At the HSE06 level, Cs2NaNF6 (space group Fm-3m) shows an average electron effective mass of 1.42 m0.
At the rVV10 level, SiH3F2NOS (space group P-1, No. 2) (under 0.5 GPa pressure) shows an average electron effective mass of 1.11 m0.
According to PBEsol, Ti3Pt2NiSi3 (space group Cc, No. 9) (remark: doubtful) has an average electron effective mass of 1.44 m0.
At the r2SCAN+D3(BJ) level, C6H18B3Cl6N3Pb3 (space group R3c, No. 161) shows an average electron effective mass of 1.10 m0.
At the r2SCAN level, PbZnSe2 (space group Pmc21) shows an average electron effective mass of 0.50 m0.
At the r2SCAN level, 21R-SiC (under 4 GPa pressure) shows an average electron effective mass of 0.48 m0. Measurements on SiC (α, P63mc) at ambient pressure find an electron mass of 0.6 m_e (averaged effective mass).
At the r2SCAN level, Rb3TaTe4 (space group I-43m, No. 217) (+3.6% (001) biaxial strain) shows an average electron effective mass of 0.85 m0.
According to WC, Ba2HgP2 (space group Cmc21, No. 36) has an average electron effective mass of 0.16 m0.